compound & system & functional & remark & ¹¹B Fermi contact term A_iso [MHz] & b(¹¹B) (A∥ = a + 2b) [MHz] \\
\hline
h-boron nitride & complex of a substitutional Be impurity at the B site and a substitutional C impurity at the B site (Be(B)–C(B)), at the measured lattice, charge -1, spin 1/2, about Cs symmetry, nucleus: B with 3 N at 1.41 to 1.48 Å, 2.47 Å from the atom with the most spin & r2SCAN on HSE06 geometries & in a test radical the isotropic part was over 25% off the all-electron value & 12.0 & 5.70 \\